Simulation summary

Calculations on an In atom (neighbours O at 2.05, 2.10, 2.16, 2.20 and 2.30 Å; nearest metal Zn at 3.02 Å) in a-InGaZnO₄ (cooling rate 3 K/ps) (defect-free, melt-quenched sample 8) with DFT-r2SCAN (remark: not checked against measurements; a learned potential made the glass) yield an initial-state ΔBE(In 1s) vs. the In mean in the defect-free film of 0.42 eV.